DFT results

Ag2Au2AsP3O8 [Pm] / HSE06+D3(BJ) (remark: doubtful: it includes the strain energy of another functional's geometry) / formation energy -0.98 eV/atom
K2AgNiBr6 [R-3] / SevenNet-0 (machine-learned potential) / formation energy -1.01 eV/atom
CoTeBr [C2/m] / rVV10 / formation energy -0.38 eV/atom
Ta4GaB [P4/mcc] / DFT-r2SCAN / formation energy -0.49 eV/atom
V3N2 [R-3c] / DFT-HSE06 (remark: doubtful: it includes the strain energy of another functional's geometry) / formation energy -1.11 eV/atom
Zr3Te2Se [R32] / PET-OMAD-S (machine-learned potential) / formation energy -1.11 eV/atom
Mg3Pb4S3Se4 [R3m] / DFT-r2SCAN / formation energy -1.00 eV/atom
ordered SnS0.75Se0.75Te0.5 [Pm] / r2SCAN+rVV10 / formation energy -0.37 eV/atom
Mg4TeSeCl4 [C2/m] / r2SCAN+D3(BJ) / formation energy -1.75 eV/atom
CuAu3In8 [P422] / DFT-r2SCAN / formation energy -0.15 eV/atom
ScLuS3 [Pnma] / DFT-PBEsol / formation energy -1.92 eV/atom
RhCu4Zn5 [P4/mmm] / DFT-r2SCAN / formation energy -0.18 eV/atom
Fe10CoPd [C2/m] / DFT-PBEsol / formation energy 0.04 eV/atom
ordered Ba0.5Sr0.5NiPb3 [Amm2] / DFT-HSE06 / formation energy -0.32 eV/atom
SnHgS2 [P-3m1] / DFT-PBEsol / formation energy -0.28 eV/atom
Ti6AlSn [P-3m1] / DFT-HSE06 / formation energy -0.31 eV/atom